DFT results

According to optB88-vdW//r2SCAN+rVV10, the reaction [C5H14NSi]* + HfCp2Me2 → Me* + [C5H14NSi]Hf(C5H5)2Me* (HfCp2Me2 = bis(cyclopentadienyl)dimethylhafnium) at a full inhibitor layer of (dimethylamino)trimethylsilane (bound by SiMe3(NMe2) → SiC5H14N* + ½ H2; 1.9 per nm²) on bare Ru(0001) surface (1.57 nm² cell) (remark: not checked against measurements) has a reaction energy to the adsorbed products, relative to the separated reactants of 0.07 eV.
According to optB88-vdW//r2SCAN+rVV10, tetrakis(ethylmethylamido)hafnium adsorbed on (101) surface of α-cristobalite SiO2 with 4.9 Si–H bonds per nm² (1.63 nm² cell) (remark: not checked against measurements) has a molecular E_ads, negative for exothermic adsorption of -0.96 eV.